DFT results

amorphous Zn69Ga22In9 oxide by r2SCAN+rVV10 (remark: a learned potential made the glass; this method failed its lab check; its conductivities tend to be low) -> kAF (T = 100 K) 0.465 W/(m K), kAF (T = 150 K) 0.589 W/(m K), kAF (T = 200 K) 0.670 W/(m K), kAF (T = 250 K) 0.724 W/(m K), kAF (T = 400 K) 0.806 W/(m K), kAF (T = 500 K) 0.831 W/(m K)
amorphous Si0.61K0.3Na0.09O1.42 by r2SCAN+rVV10 (remark: a learned potential made the glass; this method failed its lab check; its conductivities tend to be low) -> kAF (T = 600 K) 0.691 W/(m K)
amorphous Ta71Al17Y12 oxide by r2SCAN+rVV10 (remark: a learned potential made the glass; this method failed its lab check; its conductivities tend to be low) -> kAF (T = 600 K) 0.811 W/(m K)
amorphous As0.29Ge0.28Te0.23Se0.2 by r2SCAN+rVV10 (remark: a learned potential made the glass; this method failed its lab check; its conductivities tend to be low) -> kAF (T = 600 K) 0.151 W/(m K)
amorphous silicon-carbon-nitrogen (49 at.% Si, 40 at.% C and 11 at.% N, 2.613 g/cm3) by r2SCAN+rVV10 (remark: a learned potential made the glass; the glass is under strong stress; this method failed its lab check; its conductivities tend to be low) -> kAF (T = 600 K) 1.51 W/(m K)
amorphous Nb0.33Al0.29Ti0.2Ge0.18O2.02 by r2SCAN+rVV10 (remark: a learned potential made the glass; this method failed its lab check; its conductivities tend to be low) -> kAF (T = 600 K) 1.09 W/(m K)
amorphous Al76Ba12Sr12 oxynitride with 31% N by r2SCAN+rVV10 (remark: a learned potential made the glass; this method failed its lab check; its conductivities tend to be low) -> kAF (T = 600 K) 1.06 W/(m K)
amorphous La41Si40Zr19 oxide by r2SCAN+rVV10 (remark: a learned potential made the glass; this method failed its lab check; its conductivities tend to be low) -> kAF (T = 600 K) 0.759 W/(m K)
amorphous Ge0.46Se0.38In0.16 by r2SCAN+rVV10 (remark: a learned potential made the glass; this method failed its lab check; its conductivities tend to be low) -> kAF (T = 100 K) 0.205 W/(m K), kAF (T = 150 K) 0.222 W/(m K), kAF (T = 200 K) 0.229 W/(m K), kAF (T = 250 K) 0.233 W/(m K), kAF (T = 400 K) 0.237 W/(m K), kAF (T = 500 K) 0.238 W/(m K)
amorphous B42H23Si23N12 at 1.703 g/cm³ by r2SCAN+rVV10 (remark: a learned potential made the glass; this method failed its lab check; its conductivities tend to be low) -> kAF (T = 600 K) 0.619 W/(m K)
amorphous Zr0.87Y0.13Ox by r2SCAN+rVV10 (remark: a learned potential made the glass; this method failed its lab check; its conductivities tend to be low) -> kAF (T = 100 K) 0.514 W/(m K), kAF (T = 150 K) 0.733 W/(m K), kAF (T = 200 K) 0.887 W/(m K), kAF (T = 250 K) 0.993 W/(m K), kAF (T = 400 K) 1.16 W/(m K), kAF (T = 500 K) 1.20 W/(m K)
amorphous Si0.75Y0.25O1.88 by r2SCAN+rVV10 (remark: a learned potential made the glass; this method failed its lab check; its conductivities tend to be low) -> kAF (T = 100 K) 0.413 W/(m K), kAF (T = 150 K) 0.556 W/(m K), kAF (T = 200 K) 0.654 W/(m K), kAF (T = 250 K) 0.724 W/(m K), kAF (T = 400 K) 0.851 W/(m K), kAF (T = 500 K) 0.897 W/(m K)
amorphous Se0.71Si0.29 by r2SCAN+rVV10 (remark: a learned potential made the glass; this method failed its lab check; its conductivities tend to be low) -> kAF (T = 600 K) 0.164 W/(m K)
amorphous Si90Sr10 oxide by r2SCAN+rVV10 (remark: a learned potential made the glass; this method failed its lab check; its conductivities tend to be low) -> kAF (T = 600 K) 0.996 W/(m K)
amorphous Se0.4Te0.34Ge0.26 by r2SCAN+rVV10 (remark: a learned potential made the glass; this method failed its lab check; its conductivities tend to be low) -> kAF (T = 600 K) 0.134 W/(m K)
amorphous Hf0.77Nb0.23Ox by r2SCAN+rVV10 (remark: a learned potential made the glass; this method failed its lab check; its conductivities tend to be low) -> kAF (T = 100 K) 0.393 W/(m K), kAF (T = 150 K) 0.545 W/(m K), kAF (T = 200 K) 0.663 W/(m K), kAF (T = 250 K) 0.752 W/(m K), kAF (T = 400 K) 0.899 W/(m K), kAF (T = 500 K) 0.946 W/(m K)